compound & symmetry & method & largest atomic magnetic moment [μB] & spontaneous magnetization [T] & energy advantage of parallel spin alignment over the best alternative arrangement [meV per magnetic atom] \\
\hline
SrAcVTcO$_6$ & P$\bar{1}$, #2 & r2SCAN meta-GGA & 1.49 & 0.09 & -231 \\